DFT-r2SCAN gives BeZn4S4Se [Imm2, orthorhombic] (remark: without LO-TO splitting) a highest phonon wavenumber at q = 0 (without LO–TO splitting) of 552 cm-1.